Task: estimate the r²SCAN result for a Ga atom (bonded to 4 O; 3.28 Å from the defect) at interstitial H (charge +1; as a hydroxyl; nearest metals Ga at 2.4 Å, Zn at 2.4 Å, Ga at 2.6 Å, Ga at 3.1 Å and Ga at 3.3 Å) in amorphous GaZnO_x (Ga/Zn = 2/1) (remark: such values missed their lab check; a learned potential made the glass).
Answer: ⁷¹Ga quadrupolar coupling constant C_Q -8.7 MHz and quadrupolar asymmetry parameter ηQ 0.51